r2SCAN gives CrCoRh6 (space group P4/mmm, tetragonal) a formation energy of -0.1 eV/atom.

r2SCAN+U gives Fe2(HPO3)3 (space group P63/m) a formation energy of -1.8 eV/atom.

r2SCAN predicts that YPd5Al7 (space group Imm2, orthorhombic) has a formation energy of -0.8 eV/atom.

r2SCAN+rVV10 predicts that CsTlCdCl6 (space group P312, trigonal) has a formation energy of -1.4 eV/atom.

r2SCAN gives Rh6GeB3 (space group P21/m) a formation energy of -0.4 eV/atom.

r2SCAN predicts that Ba3YIn4 (space group P4/mmm, tetragonal) has a formation energy of -0.5 eV/atom.

r2SCAN gives VWCr2 (space group P4/mmm, tetragonal) a formation energy of 0.1 eV/atom.

r2SCAN predicts that Tl3BiNp2O9 (space group P-3m1, trigonal) has a formation energy of -2.1 eV/atom.

r2SCAN gives Ag2CdF4 (space group Cmmm, orthorhombic) a formation energy of -1.6 eV/atom.

r2SCAN gives Ti11Se4 (space group C2/m, monoclinic) a formation energy of -0.8 eV/atom.

r2SCAN gives PdAuO2 (space group P6_3/mmc, hexagonal) a formation energy of -0.3 eV/atom.

r2SCAN gives K3Hg2ZnF9 (space group P-3m1) a formation energy of -2.4 eV/atom.